Simulation summary

## Al$_{5}$Ru$_{6}$As in Immm
r2SCAN meta-GGA results
electrical resistivity of a square nanowire 8 nm wide at 300 K (r2SCAN, with any SOC correction): 15.5 micro-ohm cm
electron transport relaxation time τ$_{tr}$ at 300 K (Drude model, r2SCAN, incl. any SOC correction): 14.0 fs
ρ$_{ph}$(77 K) from Ziman's formula (r2SCAN, with any SOC correction): 1.26 micro-ohm cm
r2SCAN plasma energy including any spin-orbit correction: 5.82 eV
r2SCAN phonon-limited temperature coefficient of resistivity α at 300 K with any correction for spin-orbit coupling: 0.379 % per K
resistivity anisotropy ρ$_{max}$/ρ$_{min}$ (r2SCAN, with any spin-orbit correction): 1.52

## (001)-oriented ThNdSb$_{2}$ surface in I4$_{1}$/amd
r2SCAN+rVV10 results
work function: 3.46 eV

## (101)-oriented BeMo$_{2}$ surface in I4/mcm
r2SCAN meta-GGA results
surface energy: 3.04 J/m^2

## (102)-oriented Cd$_{2}$HgMgS$_{4}$ surface in I$\bar{4}$2m
r2SCAN+rVV10 results
ionisation energy: 6.27 eV

## AlZr$_{3}$C$_{2}$ MAX phase
r2SCAN+rVV10 results
E$_{f}$: -0.87 eV/atom

## weberite strontium pyroantimonate
r2SCAN, without spin-orbit coupling, over all directions results
m$_{e}$*: 0.34 m_e

## (103)-oriented GaV$_{5}$C$_{2}$ surface in Immm
r2SCAN+rVV10 results
surface energy: 2.88 J/m^2

## LaSbTe in Pnma
r2SCAN+rVV10 results
E$_{f}$: -1.47 eV/atom